DFT results

Task: estimate the HSE06@PBE result for CdMg2O4Zn [Pm] (+1.6% biaxial strain in the (001) plane).
Answer: calculated E_g (direct) 2.744 eV

Q: What does HSE06@PBE give for Br2PPb2Rb [P-6m2]?
A: The calculated E_g (direct) is 0.581 eV.

Q: What does PBE0@PBE give for GaAl2As3 [P3m1]?
A: The calculated E_g (direct) is 2.554 eV.

Q: What does rev-vdW-DF2 give for SSeZr [P3m1]?
A: The calculated E_g (direct) is 1.194 eV.

Task: estimate the r2SCAN meta-GGA result for fluorite TiO2 [Fm-3m].
Answer: calculated E_g (direct) 2.228 eV
When TiO2 (anatase, I41/amd) is measured, the smallest direct gap is 3.5 eV.

Task: estimate the HSE06@PBE result for GeLi8O8Si [Amm2] (+0.8% uniaxial strain along [010]).
Answer: calculated E_g (direct) 6.441 eV

Task: estimate the GW (G0W0@PBE) result for AsGa3PSb [Cm].
Answer: calculated E_g (direct) 0.852 eV

Q: What does DFT-LDA give for ScInN2 [P-3m1] (-2.4% uniaxial strain along [0001])?
A: The calculated E_g (direct) is 1.126 eV.